{"compound": "ordered Hg0.5Zn0.5S", "space_group": "I-42d", "system": "bands: hse06, direction: fastest, kelvin: 300, field: 100, length: 50", "method": "ensemble Monte Carlo (on r²SCAN's valleys corrected by HSE06)", "maximum drift velocity of electrons [10⁷ cm/s]": 1.87, "field at which electrons reach 90% of their maximum velocity [kV/cm]": 37, "field at the electrons' peak velocity [kV/cm]": 49, "fall of the electrons' velocity between the field of its maximum and twice that field [%]": 32, "drift velocity of electrons at 100 kV/cm [10⁷ cm/s]": 1.26, "mean energy of electrons at 100 kV/cm [eV]": 1.022}
{"compound": "Ag2BeSnS4", "space_group": "I-4", "system": "bands: hse06, direction: fastest, kelvin: 300, field: 100, length: 50", "method": "ensemble Monte Carlo (on r²SCAN's valleys corrected by HSE06)", "maximum drift velocity of electrons [10⁷ cm/s]": 1.60, "field at which electrons reach 90% of their maximum velocity [kV/cm]": 46, "field at the electrons' peak velocity [kV/cm]": 66, "fall of the electrons' velocity between the field of its maximum and twice that field [%]": 23, "drift velocity of electrons at 100 kV/cm [10⁷ cm/s]": 1.43, "mean energy of electrons at 100 kV/cm [eV]": 0.331}
{"compound": "Ag2MgSnS4", "space_group": "I-42m", "system": "bands: hse06, direction: fastest, kelvin: 300, field: 100, length: 50", "method": "ensemble Monte Carlo (on r²SCAN's valleys corrected by HSE06)", "maximum drift velocity of electrons [10⁷ cm/s]": 1.63, "field at which electrons reach 90% of their maximum velocity [kV/cm]": 46, "field at the electrons' peak velocity [kV/cm]": 68, "fall of the electrons' velocity between the field of its maximum and twice that field [%]": 23, "drift velocity of electrons at 100 kV/cm [10⁷ cm/s]": 1.47, "mean energy of electrons at 100 kV/cm [eV]": 0.409}
{"compound": "LiIn4AlSe3S5", "space_group": "R3m", "system": "bands: hse06, direction: fastest, kelvin: 300, field: 100, length: 50, height: 0.12", "method": "ensemble Monte Carlo (on r²SCAN's valleys corrected by HSE06, with an input set by hand)", "remark": "with an input chosen by hand", "maximum drift velocity of electrons [10⁷ cm/s]": 1.06, "field at which electrons reach 90% of their maximum velocity [kV/cm]": 110, "fall of the electrons' velocity between the field of its maximum and twice that field [%]": 20, "drift velocity of electrons at 100 kV/cm [10⁷ cm/s]": 0.92, "mean energy of electrons at 100 kV/cm [eV]": 0.200, "mean velocity of electrons over their first 50 nm at 100 kV/cm [10⁷ cm/s]": 1.41}
{"compound": "AgBe3AlTe5", "space_group": "P1", "system": "bands: hse06, direction: fastest, kelvin: 300, field: 100, length: 50", "method": "ensemble Monte Carlo (on r²SCAN's valleys corrected by HSE06)", "maximum drift velocity of electrons [10⁷ cm/s]": 0.84, "field at which electrons reach 90% of their maximum velocity [kV/cm]": 77, "fall of the electrons' velocity between the field of its maximum and twice that field [%]": 8, "drift velocity of electrons at 100 kV/cm [10⁷ cm/s]": 0.82, "mean energy of electrons at 100 kV/cm [eV]": 0.094, "mean velocity of electrons over their first 50 nm at 100 kV/cm [10⁷ cm/s]": 0.82}
{"compound": "BeAlAsTe", "space_group": "P6_3mc", "system": "bands: hse06, direction: fastest, kelvin: 300, field: 100, length: 50", "method": "ensemble Monte Carlo (on r²SCAN's valleys corrected by HSE06)", "maximum drift velocity of electrons [10⁷ cm/s]": 1.15, "field at which electrons reach 90% of their maximum velocity [kV/cm]": 100, "fall of the electrons' velocity between the field of its maximum and twice that field [%]": 11, "drift velocity of electrons at 100 kV/cm [10⁷ cm/s]": 1.03, "mean energy of electrons at 100 kV/cm [eV]": 0.105, "mean velocity of electrons over their first 50 nm at 100 kV/cm [10⁷ cm/s]": 1.02}
{"compound": "GeS2", "space_group": "Cmc2_1", "system": "bands: hse06, direction: fastest, kelvin: 300, field: 100, length: 50, deformation: 1.41", "method": "ensemble Monte Carlo (on r²SCAN's valleys corrected by HSE06, with an input set by hand)", "remark": "with an input chosen by hand, with couplings borrowed from higher states", "maximum drift velocity of electrons [10⁷ cm/s]": 1.29, "field at which electrons reach 90% of their maximum velocity [kV/cm]": 110, "fall of the electrons' velocity between the field of its maximum and twice that field [%]": 9, "drift velocity of electrons at 100 kV/cm [10⁷ cm/s]": 1.14, "mean energy of electrons at 100 kV/cm [eV]": 0.086, "mean velocity of electrons over their first 50 nm at 100 kV/cm [10⁷ cm/s]": 1.13}
{"compound": "InGaSe3", "space_group": "R3m", "system": "bands: hse06, direction: fastest, kelvin: 300, field: 100, length: 50", "method": "ensemble Monte Carlo (on r²SCAN's valleys corrected by HSE06)", "maximum drift velocity of electrons [10⁷ cm/s]": 1.62, "field at which electrons reach 90% of their maximum velocity [kV/cm]": 19, "field at the electrons' peak velocity [kV/cm]": 25, "fall of the electrons' velocity between the field of its maximum and twice that field [%]": 30, "drift velocity of electrons at 100 kV/cm [10⁷ cm/s]": 0.85, "mean energy of electrons at 100 kV/cm [eV]": 0.794}
{"compound": "Cd2InAsS2", "space_group": "Imm2", "system": "bands: hse06, direction: fastest, kelvin: 300, field: 100, length: 50", "method": "ensemble Monte Carlo (on r²SCAN's valleys corrected by HSE06)", "maximum drift velocity of electrons [10⁷ cm/s]": 2.20, "field at which electrons reach 90% of their maximum velocity [kV/cm]": 19, "field at the electrons' peak velocity [kV/cm]": 26, "fall of the electrons' velocity between the field of its maximum and twice that field [%]": 31, "mean velocity of electrons over their first 50 nm at 100 kV/cm [10⁷ cm/s]": 3.98, "electron mobility along the field by Monte Carlo [cm²/(V s)]": 1600}
{"compound": "AgGa2AsS2", "space_group": "P-4m2", "system": "bands: hse06, direction: fastest, kelvin: 300, field: 100, length: 50, height: 0.77", "method": "ensemble Monte Carlo (on r²SCAN's valleys corrected by HSE06, with an input set by hand)", "remark": "with an input chosen by hand", "maximum drift velocity of electrons [10⁷ cm/s]": 1.98, "field at which electrons reach 90% of their maximum velocity [kV/cm]": 19, "field at the electrons' peak velocity [kV/cm]": 25, "fall of the electrons' velocity between the field of its maximum and twice that field [%]": 29, "drift velocity of electrons at 100 kV/cm [10⁷ cm/s]": 0.97, "mean energy of electrons at 100 kV/cm [eV]": 0.791}
{"compound": "Li2GeS3", "space_group": "Imm2", "method": "ensemble Monte Carlo (on r²SCAN's valleys corrected by HSE06)", "remark": "with couplings borrowed from higher states, still rising where the simulation ends", "maximum drift velocity of electrons [10⁷ cm/s]": 1.48}
{"compound": "NaInP2", "space_group": "P-421m", "system": "bands: hse06, direction: fastest, kelvin: 300, field: 100, length: 50, deformation: 0.5", "method": "ensemble Monte Carlo (on r²SCAN's valleys corrected by HSE06, with an input set by hand)", "remark": "with an input chosen by hand", "maximum drift velocity of electrons [10⁷ cm/s]": 0.98, "field at which electrons reach 90% of their maximum velocity [kV/cm]": 59, "fall of the electrons' velocity between the field of its maximum and twice that field [%]": 19, "drift velocity of electrons at 100 kV/cm [10⁷ cm/s]": 0.97, "mean energy of electrons at 100 kV/cm [eV]": 0.259, "mean velocity of electrons over their first 50 nm at 100 kV/cm [10⁷ cm/s]": 1.16}
{"compound": "Cd2InSbTe2", "space_group": "Pmn21", "system": "bands: hse06, direction: fastest, kelvin: 300, field: 100, length: 50", "method": "ensemble Monte Carlo (on r²SCAN's valleys corrected by HSE06)", "maximum drift velocity of electrons [10⁷ cm/s]": 1.63, "field at which electrons reach 90% of their maximum velocity [kV/cm]": 4.5, "field at the electrons' peak velocity [kV/cm]": 6.0, "fall of the electrons' velocity between the field of its maximum and twice that field [%]": 32, "mean velocity of electrons over their first 50 nm at 100 kV/cm [10⁷ cm/s]": 5.34, "electron mobility along the field by Monte Carlo [cm²/(V s)]": 3900}
{"compound": "normal spinel Mg2SnO4", "space_group": "Fd-3m", "system": "bands: hse06, direction: fastest, kelvin: 300, field: 100, length: 50", "method": "ensemble Monte Carlo (on r²SCAN's valleys corrected by HSE06)", "maximum drift velocity of electrons [10⁷ cm/s]": 2.34, "field at which electrons reach 90% of their maximum velocity [kV/cm]": 410, "drift velocity of electrons at 100 kV/cm [10⁷ cm/s]": 1.18, "mean energy of electrons at 100 kV/cm [eV]": 0.057, "mean velocity of electrons over their first 50 nm at 100 kV/cm [10⁷ cm/s]": 1.11, "electron mobility along the field by Monte Carlo [cm²/(V s)]": 240}
{"compound": "MgIn2GeP4", "space_group": "I-42m", "system": "bands: hse06, direction: fastest, kelvin: 300, field: 100, length: 50", "method": "ensemble Monte Carlo (on r²SCAN's valleys corrected by HSE06)", "maximum drift velocity of electrons [10⁷ cm/s]": 1.56, "field at which electrons reach 90% of their maximum velocity [kV/cm]": 12, "field at the electrons' peak velocity [kV/cm]": 17, "fall of the electrons' velocity between the field of its maximum and twice that field [%]": 25, "drift velocity of electrons at 100 kV/cm [10⁷ cm/s]": 0.76, "mean energy of electrons at 100 kV/cm [eV]": 0.330}
{"compound": "BaPbSn2O6", "space_group": "R3", "system": "bands: hse06, direction: fastest, kelvin: 300, field: 100, length: 50", "method": "ensemble Monte Carlo (on r²SCAN's valleys corrected by HSE06)", "maximum drift velocity of electrons [10⁷ cm/s]": 1.92, "field at which electrons reach 90% of their maximum velocity [kV/cm]": 290, "field at the electrons' peak velocity [kV/cm]": 380, "fall of the electrons' velocity between the field of its maximum and twice that field [%]": 37, "drift velocity of electrons at 100 kV/cm [10⁷ cm/s]": 0.80, "mean energy of electrons at 100 kV/cm [eV]": 0.050}